Simulation summary

crystal  case  theory  remark  result
TiO2:Zr (rutile, 5 Zr_Ti in 8 f.u.)  one quasi-random cell, stress-free, space group Imm2  r2SCAN+rVV10  not checked against measurements  average length of the bonds to titanium 1.957 Å; shortest Ti–ligand distance 1.859 Å; ECoN(Ti) 5.5; maximum displacement of titanium atoms from their ideal sites 0.18 Å; average length of the bonds to zirconium 2.090 Å; shortest Zr–ligand distance 2.058 Å
coherent rutile TiO2/GeO2 multilayer with periodic (100) stacking  5/1 cation-plane stacking, zero stress, P2/m symmetry  r2SCAN+rVV10  not checked against measurements  average length of the bonds to titanium 1.951 Å; shortest Ti–ligand distance 1.922 Å; ECoN(Ti) 6; maximum displacement of titanium atoms from their ideal sites 0.06 Å; average length of the bonds to germanium 1.904 Å; shortest Ge–ligand distance 1.890 Å
rutile TiO2 with 1 Be for Ti and 1 interstitial Be in 8 formula units  lowest arrangement found, stress-free, space group P1  r2SCAN+rVV10  not checked against measurements; the rutile cell is partly reconstructed  average length of the bonds to titanium 1.948 Å; shortest Ti–ligand distance 1.851 Å; ECoN(Ti) 5.7; maximum displacement of titanium atoms from their ideal sites 0.17 Å; average length of the bonds to beryllium 1.632 Å; shortest Be–ligand distance 1.577 Å
Pb-substituted anatase TiO2 with 1 Pb on the Ti sublattice and 1 vacancy on the O sublattice per 16 f.u.  cell relaxed to zero stress, most favorable configuration found, in space group Pm  r2SCAN+rVV10  not checked against measurements  average length of the bonds to titanium 1.936 Å; ECoN(Ti) 5.7; average length of the bonds to lead 2.298 Å; ECoN(Pb) 4.1
Sc/Mo co-substituted anatase TiO2 with 2 Sc and 1 Mo on the Ti sublattice per 16 f.u.  lowest-energy configuration found, relaxed to zero stress, space group P-4m2  r2SCAN+rVV10  not checked against measurements  average length of the bonds to titanium 1.946 Å; shortest Ti–ligand distance 1.902 Å; ECoN(Ti) 5.9; maximum displacement of titanium atoms from their ideal sites 0.13 Å; average length of the bonds to scandium 2.059 Å; shortest Sc–ligand distance 2.015 Å
α-PbO2 form of TiO2 co-doped on the Ti sublattice with 1 Al and 1 V per 8 formula units  lowest-energy config. found, stress σ = 0, s.g. C2  r2SCAN+rVV10  not checked against measurements; the α-PbO2-type cell's phonons weren't tested  average length of the bonds to titanium 1.932 Å; ECoN(Ti) 5.4; average length of the bonds to aluminum 1.908 Å; ECoN(Al) 5.9; average length of the bonds to vanadium 1.804 Å; ECoN(V) 4.6
anatase TiO2 co-doped with 1 Al substituting for Ti and 1 interstitial H per 8 formula units  lowest-energy config. found, stress σ = 0, s.g. P1  r2SCAN+rVV10  not checked against measurements  average length of the bonds to titanium 1.942 Å; shortest Ti–ligand distance 1.839 Å; ECoN(Ti) 5.8; maximum displacement of titanium atoms from their ideal sites 0.14 Å; average length of the bonds to aluminum 1.899 Å; shortest Al–ligand distance 1.851 Å
α-PbO2 phase of TiO2 with 1 Er substituting for Ti and 1 F for O per 8-formula-unit cell  lowest-energy config. found, stress σ = 0, s.g. P1  r2SCAN+rVV10  not checked against measurements; the α-PbO2-type cell's phonons weren't tested  average length of the bonds to titanium 1.936 Å; ECoN(Ti) 5.3; average length of the bonds to erbium 2.174 Å; ECoN(Er) 5.8